First-principles data

At the GGA-PBEsol level, hexagonal SrPd2In in P6_3/mmc (-1% uniaxial strain along [11-20]) shows a cell volume per atom of 22.9 Å3/atom.
At the GGA-PBEsol level, rhombohedral CrRu2Si in R-3m shows a cell volume per atom of 12.5 Å3/atom.